Simulation summary

At the DFT (PBEsol) level, Nb2CN (space group P3m1) shows a V/N of 13.4 Å³ per atom.
According to r2SCAN meta-GGA, BeAl2Se4 (space group I-4) has a computed energy gap of 2.94 eV.
According to r²SCAN+rVV10, ordered Mo0.5W0.5Te2 (space group P-3m1) (2/2 superlattice) (remark: doubtful) has a lattice thermal conductivity parallel to c (300 K) of 1.121 W/(m K).
At the DFT (PBEsol) level, L12 CrNi3 shows an electronic DOS in a window of about ±0.2 eV centered on the Fermi energy of 1.113 states/eV per atom, a mean carrier speed at the Fermi energy of 2.197 10⁵ m/s, a degree of spin polarisation around EF of 77.86 % and a largest local spin magnetic moment μ_spin of 2.022 μB.